First-principles data

According to RPBE on rescaled r2SCAN geometries, a free-standing 0.57 nm diameter [110] nanowire of OsAl (Pm-3m) (8 atoms per repeat, as Al4Os4) (remark: not checked against measurements; partly reconstructed from the ideal cut) has a per-atom excess energy E_exc vs. bulk (0 K) of 1.408 eV atom⁻¹ and an energy relative to bulk, normalised to the nominal surface area (T = 0 K) of 2.33 J m⁻².
At the r2SCAN level, an unsupported 1.05-nm-thick nanosheet with (001) faces, made of dinickel silicide (Pnma) (18 atomic layers, both faces Ni-terminated and cut 0.64 Å above the next Si layer) (remark: not checked against measurements) shows a per-atom excess energy E_exc vs. bulk (0 K) of 0.280 eV atom⁻¹ and an energy relative to bulk, normalised to the nominal surface area (T = 0 K) of 2.21 J m⁻².
According to r2SCAN, a free-standing 0.65 nm thick (111) film of Al2Sc (Fd-3m) (5 atomic layers, both faces Al-terminated and cut 1.64 Å above the next Sc layer) (remark: not checked against measurements) has an energy per atom relative to the bulk crystal at 0 K (excess atoms referenced to Al metal) of 0.331 eV atom⁻¹ and a surface energy per nominal area at 0 K (excess atoms referenced to Al metal) of 0.97 J m⁻².
At the RPBE on rescaled r2SCAN geometries level, a free-standing wire, 0.48 nm across and running along [110], of ditungsten nitride (I41/amd) (9 atoms per repeat, as W6N3) (remark: not checked against measurements; partly reconstructed from the ideal cut) shows a per-atom excess energy E_exc vs. bulk (0 K) of 1.412 eV atom⁻¹ and an energy relative to bulk, normalised to the nominal surface area (T = 0 K) of 2.20 J m⁻².
At the r2SCAN level, a free-standing 0.95 nm diameter [2-1-10] nanowire of Al3Ir (P63/mmc) (20 atoms per repeat, as Al15Ir5) (remark: not checked against measurements) shows a per-atom excess energy E_exc vs. bulk (0 K) of 0.674 eV atom⁻¹ and an energy relative to bulk, normalised to the nominal surface area (T = 0 K) of 1.69 J m⁻².
At the PBEsol on rescaled r2SCAN geometries level, a free-standing 1.35 nm diameter [010] nanowire of PtSi (Pnma) (34 atoms per repeat, as Pt17Si17) (remark: not checked against measurements) shows a per-atom excess energy E_exc vs. bulk (0 K) of 0.523 eV atom⁻¹ and an energy relative to bulk, normalised to the nominal surface area (T = 0 K) of 1.88 J m⁻².